Formula  Space group  Case  Method  Remark  Surface energy per unit area [J/m2]
Ti3TaGa2C2(11-20) surface  P3m1  7.6 Å thick  DFT-LDA  doubtful: it includes the strain energy of another functional's geometry  2.94
SrLa2Sn2(100) surface  P4/mbm  13.5 Å thick  HSE06 hybrid DFT  doubtful: it includes the strain energy of another functional's geometry  1.06
Mg2Cu3P(10-10) surface  P6_3/mmc  8.6 Å thick  GGA-PBEsol  -  1.21
InAl3P2Sb2  R3m  (11-20) surface, 8.4 Å film  r²SCAN+SOC  doubtful: it includes the strain energy of another functional's geometry  0.62
Pb5S2Se3  Immm  (001) surface, 10.6 Å film  DFT-LDA  doubtful: it includes the strain energy of another functional's geometry  0.73
Ba8Pt3Pd2(110) surface  C2/m  15.3 Å thick  BEEF-vdW  doubtful: it includes the strain energy of another functional's geometry  0.42
RuIr2Co  P4/mmm  (110) surface, 7.5 Å film  MACE-MPA-0 (machine-learned potential)  -  2.68
CsRbAuP(010) surface  Ama2  7.6 Å thick  r2SCAN meta-GGA  -  0.36
IrCoPtAl(110) surface  P4mm  3.9 Å thick  DFT-LDA  doubtful: it includes the strain energy of another functional's geometry  2.73
VPd2Zn(110) surface  P4/mmm  5.8 Å thick  GGA-PBEsol  -  2.04
GdP  Fm-3m  (110) surface, 10.0 Å film  LDA (VWN)  doubtful: it includes the strain energy of another functional's geometry  1.68
La2PtAs2  P63/mmc  (10-10) surface, 15.0 Å film  GGA-PBEsol  -  1.35